Calculated properties

When a sulfur-on-oxygen substitution (S_O) (site 1 of 2) in Ba₂CaRuO₆ [I4/m] (16.7% S doping) is calculated with DFT-PBEsol (remark: not the ground state), the length of lattice vector a is 5.914 Å, the unit-cell parameter c is 9.390 Å, the average distance from the dopant site to its nearest neighbor is 2.345 Å and the ΔV/V (per-atom volumes) is 15.69 %.

When IrCo₅ [P6̄2m] is calculated with DFT-r2SCAN, the length of lattice vector a is 4.400 Å and the unit-cell parameter c is 4.086 Å.

We ran DFT-r2SCAN on Ag substituting for Ca in CaScAuSe3 [P21/m] (1 in 4) and found that its length of lattice vector a is 7.993 Å, its unit-cell edge length b is 3.930 Å, its unit-cell parameter c is 9.094 Å, its mean dopant–neighbour distance over the 7 closest atoms is 3.048 Å and its ΔV/V (per-atom volumes) is 1.805 %.

When InAl₅As₆ [C2] is calculated with DFT-r2SCAN, the length of lattice vector a is 12.84 Å, the unit-cell edge length b is 5.744 Å, the unit-cell parameter c is 8.129 Å, the volumetric mass density is 4.083 g/cm³, the avg. NN distance rNN is 2.469 Å and the angle β between the conventional lattice vectors a and c is 108.4 deg.

We ran DFT-r2SCAN on InAlN₂ [P3m1] and found that its length of lattice vector a is 3.309 Å and its unit-cell parameter c is 5.457 Å.

We ran DFT-r2SCAN on a sulfur-on-phosphorus substitution (S_P) (site 4 of 4) in Zr₇P₄ [P1̄] (1 of 16 replaced) and found that its length of lattice vector a is 3.621 Å, its unit-cell edge length b is 8.126 Å, its unit-cell parameter c is 14.81 Å, its mean dopant–neighbour distance over the 8 closest atoms is 2.749 Å and its ΔV/V (per-atom volumes) is -0.184 %.

When a copper-on-manganese substitution (Cu_Mn) (site 1 of 2) in Mn₄CoNi₁₅ [P4/mmm] (25% Cu doping) is calculated with DFT-r2SCAN, the length of lattice vector a is 3.524 Å, the unit-cell parameter c is 17.66 Å, the mean dopant–neighbour distance over the 12 closest atoms is 2.485 Å and the ΔV/V (per-atom volumes) is -0.974 %.

We ran DFT-r2SCAN on a tantalum-on-zirconium substitution (Ta_Zr) (site 2 of 3) in Hf₅Zr₃C₈ [P3m1] (1 of 9 replaced) and found that its length of lattice vector a is 3.322 Å, its unit-cell parameter c is 21.05 Å, its mean dopant–neighbour distance over the 6 closest atoms is 2.273 Å and its ΔV/V (per-atom volumes) is -0.716 %.